Compound	Symmetry	System	Theory	Result
ZnAlBS4	#82	-	PBEsol	electron effective mass m* 0.79 m_0
Zr2Se	P63/mmc	+0.5% biaxial strain in the (11-20) plane	r2SCAN	calculated band-gap energy 0.0 eV